DFT results

* trizinc diborate (space group Pnnm), neutral point defect V_O, O-rich: r2SCAN defect formation energy 5.68 eV
* MoOsIrB (space group P-3m1): r2SCAN cell volume per atom 12.8 Å3/atom